{"formula": "zirconium disulphide (ZrS2)", "case": "atomically thin sheet, same cell size and shape as SnS2", "xc": "WC", "CBM depth below vacuum [eV]": 5.3}
{"formula": "α-plumbous oxide", "xc": "r2SCAN+rVV10", "electron band mass [m₀]": 0.32}
{"formula": "lead zirconate titanate 50/50 (Pb2ZrTiO6)", "sg": "P4mm", "xc": "SCAN", "remark": "doubtful: it includes the strain energy of another functional's geometry", "formation enthalpy [eV atom⁻¹]": -2.7}
{"formula": "Ba2H3NS6", "sg": "P-62m", "xc": "GGA-PBE", "formation enthalpy [eV atom⁻¹]": -0.6}
{"formula": "chalcopyrite cadmium tin diarsenide", "sg": "I-42d", "xc": "GGA-PBE", "average volume per atom [A^3/atom]": 29}
{"formula": "CsPbF2I", "sg": "Pmmm", "xc": "RPBE", "electron band mass [m₀]": 0.55}
{"formula": "Ba2CrFeO5", "sg": "Cc", "xc": "PBE+U", "magnetization M [μB/atom]": 0.0}
{"formula": "TiMoS4", "sg": "P2/m", "case": "(001) plane strained biaxially by +1%", "xc": "LDA", "DOS within ~0.2 eV of EF [states/eV per atom]": 0.545, "energy difference ΔE with respect to the unstrained lattice [meV atom⁻¹]": 2.328, "average in-plane stress (tensile positive) [GPa]": 1.949}
{"formula": "CdZn3S3Se", "sg": "P3m1", "case": "(0001) plane strained biaxially by +4.5%", "xc": "vdW-DF", "energy difference ΔE with respect to the unstrained lattice [meV atom⁻¹]": 27.99, "average in-plane stress (tensile positive) [GPa]": 3.805}
{"formula": "Sr2ZrTiO6", "sg": "P4mm", "xc": "GGA-PBE", "remark": "doubtful", "average nearest-neighbor distance at the 4-coordinate Sr site [Å]": 2.672}
{"formula": "HfSSe", "case": "sheet", "xc": "GGA-PBEsol", "ionization potential [eV]": 5.7}
{"formula": "HfNb3", "sg": "P-6m2", "xc": "LDA", "DOS within ~0.2 eV of EF [states/eV per atom]": 1.313, "mean Fermi velocity ⟨vF⟩ [10⁵ m/s]": 3.891}
{"formula": "GeSi3O8", "sg": "P321", "case": "P321 order with 50% unlike pairs", "xc": "GGA-PBEsol", "formation enthalpy [eV atom⁻¹]": -2.6}
{"formula": "CdZnIn4O8", "sg": "F-43m", "xc": "optB88-vdW", "electron band mass [m₀]": 0.15}
{"formula": "Pt3Bi2", "sg": "P-3m1", "xc": "PET-OMAD-S (machine-learned potential)", "elastic modulus C11 [GPa]": 147.2, "elastic modulus C12 [GPa]": 128.0, "elastic modulus C13 [GPa]": 69.77, "elastic modulus C33 [GPa]": 89.63, "elastic modulus C44 [GPa]": 26.74}
{"formula": "Hf4VN3", "sg": "P63/mmc", "case": "same cell size and shape as Hf4AlN3", "xc": "GGA-PBEsol", "magnetization M [μB/atom]": 0.2}